Computed values

DFT (PBE) predicts that Al substituting for Sn (site 3 of 3) in SnSi3 (R3) (1 in 6) has a substitution energy E_sub of 0.2 eV.
r2SCAN meta-GGA gives Pb substituting for Zr (site 2 of 3) in HfZr5N6 (P-1) (1 in 10) a density of electronic states g(E) within roughly 0.4 eV on either side of the Fermi level of 0.296 states/eV per atom.
DFT (PBEsol) gives SrPbGe2O6 (P4/mmm) (remark: doubtful) a density of electronic states g(E) within roughly 0.4 eV on either side of the Fermi level of 0.020 states/eV per atom.
MACE-MPA-0 (machine-learned potential) gives the point defect Cs_K^0 in ordered Cs0.5K0.5Cl (P2_1/m) (32-atom supercell, referenced to the pure elements) an E_f of 0.3 eV.
DFT-LDA gives the (100) surface plane of ordered SnS0.5Se0.5 (Pmn2_1) (8.2 Å slab) (remark: doubtful: it includes the strain energy of another functional's geometry) a surface energy per unit area of 0.5 J/m^2.
DFT (PBE) predicts that the (11-20) surface plane of ordered Ga0.5Al0.5P (P3m1) (3.9 Å slab) has a surface energy per unit area of 0.6 J/m^2.
r2SCAN meta-GGA predicts that the (110) surface plane of SC16 GaAs (7.3 Å slab) (remark: doubtful: it includes the strain energy of another functional's geometry) has a surface energy per unit area of 0.7 J/m^2. Measurements on GaAs (F-43m) find a surface energy of 0.76 J/m² (single crystal, (110) face, double cantilever beam).
GW (G₀W₀@PBE) predicts that AlBP2 (P-4m2) has a computed bandgap of 1.5 eV.
DFT (PBEsol) gives the (101) surface plane of beta-Cu2HgI4 (5.4 Å slab) a surface energy per unit area of 0.1 J/m^2.
DFT (PBEsol) predicts that the (10-10) surface plane of W2Mo (P-3m1) (7.7 Å slab) has a surface energy per unit area of 3.8 J/m^2.
DFT (PBE) predicts that F substituting for O (next to 1 Ir and 2 Ti) in TiIrO4 (Cmmm) (1 in 16) has an a-axis lattice constant of 6.504 Å, a b-axis lattice constant of 6.463 Å, a c of 3.111 Å, an average of the 3 shortest interatomic distances from the doping site of 2.181 Å and a volumetric strain based on volume per atom of 0.805 %.
DFT-LDA predicts that Mg2CdSe2S (Cmc21) has a heat of formation of -1.1 eV atom⁻¹.
r2SCAN meta-GGA predicts that the (010) surface plane of Ti3CN2 (Cmmm) (19.1 Å slab) has an E_vac − EF of 3.3 eV.
DFT (PBEsol) predicts that Sn substituting for In in InAlP2 (P-4m2) (10% Sn) has an a-axis lattice constant of 3.998 Å, a c of 5.692 Å, an average of the 4 shortest interatomic distances from the doping site of 2.537 Å and a volumetric strain based on volume per atom of 0.039 %.
DFT (PBEsol) predicts that LaAgOS (P4/nmm) has a computed smallest valence-to-conduction band gap at the same k-point of 1.332 eV.
vdW-DF-C09 predicts that ZrTiPt2Si2 (Pmn2_1) has a computed bandgap of 0.0 eV.
DFT (PBEsol) gives the (11-20) surface plane of CaAlAs (P3m1) (5.9 Å slab) a surface energy per unit area of 0.8 J/m^2.
MACE-MPA-0 (machine-learned potential) predicts that the point defect Mg_Sn^0 in LiMgPtSn (F-43m) (32-atom supercell, referenced to the pure elements) has an E_f of 0.1 eV.
vdW-DF-C09 predicts that K4AgAuSbAs (Cm) (remark: doubtful) has a directional harmonic mean hole mass ⟨1/mh*⟩⁻¹ of 1.765 m0.
r2SCAN meta-GGA predicts that the point defect I_S in TaSnS2 (P6_3/mmc) (1 in every 16 substituted) has an a-axis lattice constant of 3.337 Å, a c of 17.93 Å, an average of the 3 shortest interatomic distances from the doping site of 2.784 Å and a volumetric strain based on volume per atom of 2.598 %.
PET-MAD-S 1.6 (machine-learned potential) predicts that the point defect Al_Ga^0 (site 3 of 5) in Ga5AlAs6 (P1) (24-atom supercell, referenced to the pure elements) has an E_f of -0.3 eV.
r2SCAN meta-GGA gives Ta2NbVN4 (Amm2) an average volume per atom of 10 Å³/atom.
DFT (PBEsol) gives InGaSc2O6 (Cm) an average volume per atom of 12 Å³/atom.
MACE-MPA-0 (machine-learned potential) predicts that the point defect Mn_Al^0 in Heusler MnFe2Al (Fm-3m) (32-atom supercell, referenced to the pure elements) has an E_f of 0.9 eV.
DFT (PBEsol) predicts that the (11-20) surface plane of ordered HgS0.5Se0.5 (P3m1) (8.5 Å slab) has an ionisation energy of 5.5 eV.
DFT (PBEsol) predicts that the (11-20) surface plane of ordered InAs0.5Sb0.5 (P3m1) (8.9 Å slab) has a mean distance to the closest neighbouring atom of 2.660 Å, a film thickness measured between the outermost atomic centers of 7.582 Å and a shortest nearest-neighbor distance of 2.596 Å.
r²SCAN+D3(BJ) predicts that a sheet of HfPt3S3Se5 (Pm) (2 layers) has a mean distance to the closest neighbouring atom of 2.460 Å, a distance between the outermost atomic planes of 8.829 Å and an average layer spacing d_avg of 5.736 Å.
vdW-DF-cx gives the point defect V_Al^0 (site 2 of 4) in ordered AlSe0.75S0.25 (P3m1) (32-atom supercell, referenced to the pure elements) (remark: doubtful: it includes the strain energy of another functional's geometry) an E_f of 2.6 eV.
DFT (PBEsol) gives the (100) surface of Mn2Au5 (C2/m) (4.5 Å film) a mean distance to the closest neighbouring atom of 2.727 Å, a film thickness measured between the outermost atomic centers of 3.536 Å and a shortest nearest-neighbor distance of 2.712 Å.
DFT (PBE) predicts that the (100) surface of Ta2Se (P4/nmm) (5.0 Å film) has a surface energy per unit area of 1.7 J/m^2.
PBE+D3(BJ) predicts that SnPt3S2Se6 (P3m1) (remark: doubtful: it relaxed to a cell whose proportions differ from the given one's by over 8%) has a density of electronic states g(E) within roughly 0.4 eV on either side of the Fermi level of 0.191 states/eV per atom.
DFT (PBEsol) gives the (0001) surface plane of beta-Si3N4 (7.3 Å slab) an electron affinity (EA) of 3.9 eV. Measurements on Si3N4 (amorphous) find an electron affinity of 2.1 eV.